DFT results

[r2SCAN] BaSn3S4 (Cm): electronic contribution to the dielectric constant from r2SCAN = 9.32
[r2SCAN] Gd5Pd2Sb (I4/mcm): formation energy = -0.78 eV per atom
[LDA] rhombohedral TaV2C2 (01-15) (R-3m): WF = 4.43 eV
[r2SCAN+U] triclinic BiNiO(AsO4) (P-1): incompressibility = 76 GPa
[r2SCAN] Sc2Zn3Si (Pmc21): shear modulus μ = 71 GPa, E-modulus = 171 GPa
[r2SCAN] rhombohedral Pd3Ag2 (R-3m), carbon interstitial defect (C_i): binding energy for single-C insertion = -0.32 eV, relaxation volume of one C interstitial = 8.7 Å3, total magnetic moment of the cell with one extra C atom relative to the pristine cell = -3.17 μ_B
[the study of a defect in DD-RSH-CAM (with r2SCAN's lattice and size correction)] rhombohedral CdGa4As4Se (R3m), tellurium interstitial defect (Te_i): DD-RSH-CAM donor transition level below the conduction band minimum = 0.88 eV, DD-RSH-CAM depth of the defect's deepest level from the nearer band edge = 0.40 eV
[r2SCAN+rVV10] orthorhombic TlBrCl (120) (Fmm2): γ_surf = 0.15 J m-2
[r2SCAN] NaLaTiO4 (P4/nmm), no spin: formation energy = -3.24 eV per atom
[r2SCAN] monoclinic Ba2Ti6O13 (100) (C2/m): meta-GGA (r2SCAN) adsorption energy for *F = -3.224 eV
[RPBE] tetragonal WRu3Si2 (103) (P4/mmm): DFT-RPBE adsorption energy E_ads of H = -0.85 eV, CO adsorption energy (RPBE) = -1.653 eV, difference in adsorption energy (H minus CO) calculated with the RPBE functional = 0.80 eV
[r2SCAN+rVV10] monoclinic ZrNbTe4 (C2/m): E_exf per unit area = 23.99 meV/Å²
[G₀W₀@r2SCAN] orthorhombic lithium metasilicate (Cmc2_1): theoretical QP gap at the G0W0 level = 8.98 eV
[HSE06] tetragonal ordered GaSb0.5P0.5 (I-42d): Nv*K* for holes (HSE06) = 0.9, smallest principal hole effective mass (HSE06) = 0.29 m₀, HSE06-calculated hole mass mh along the highest-mass direction = 0.44 m₀, minimum same-k energy spacing between the topmost valence band and the next near the valence band maximum in HSE06 = 0.08 eV, assured Nv*K* for holes (HSE06) = 0.9, assured hole DOS mass mdh calculated with the HSE06 hybrid functional = 0.35 m₀
[r2SCAN] HfZrIr (Fmmm), (311) surface: γ_surf = 1.98 J m-2
[r2SCAN+rVV10] TiP2Se6 (R3): magnetic moment per atom = 0.00 μ_B/atom